Computed values

In3GaP2Sb2 [R3m], +3.6% biaxial strain in the (0001) plane | SG4 | DOS within ~0.2 eV of E_F 0.047 states/eV per atom | energy difference ΔE with respect to the unstrained lattice 23.73 meV atom⁻¹ | average in-plane stress (tensile positive) 3.579 GPa
Rb4NbO4 [C2/m] | HSE06 hybrid DFT | enthalpy of formation -1.6 eV per atom